Within VASP (PBE, one k-point), the O–Ge complex in a silicon layer with a thickness of 2 µm and a doping concentration of 5×10^15 cm^-3 is found to have a first level above the valence edge of 0.694 eV, a last level's depth under the conduction edge of 0.461 eV and a log10 of the dark current of -16.4 A/cm².
Within PBE plus HSE06's difference at one k-point, with HSE06 band edges, the Te–Ga complex in the 1.9 µm Si layer doped at 2×10¹⁴ cm⁻³ is found to have a first level above the valence edge of 1.00 eV and a last level's depth under the conduction edge of 0.154 eV.
Within VASP (PBE, one k-point), Se–Ga in 2 µm of silicon, doped to 1.2e15 cm⁻³ is found to have a first level above the valence edge of 0.707 eV, a last level's depth under the conduction edge of 0.448 eV and a log10 of the dark current of -17.0 A/cm².